Computed values

Q: What does r2SCAN ΔSCF on r2SCAN+rVV10 geometries give for a surface W atom (bonded to H and 10 W; level with the adsorbate-free surface's top heavy atom; one of 2 alike) beside the adsorbed product of the step NMe2* → MeN=CH2* + H* (earlier: NMe2 is adsorbed alone) on clean W(110) (areal coverage of 0.88 per square nanometer) (remark: its lab check passed, but had no case like this; the product may have lower forms)?
A: The core-level W 4f7/2 binding energy (from the Fermi level, calibrated to one measured line) is 31.20 eV, the core-level W 4f7/2 binding-energy shift (relative to the substrate's own line) is -0.19 eV, the initial-state part of the W 4f7/2 shift (relative to the substrate's own line) is -0.07 eV and the final-state (screening) part of the W 4f7/2 shift (relative to the substrate's own line) is -0.12 eV.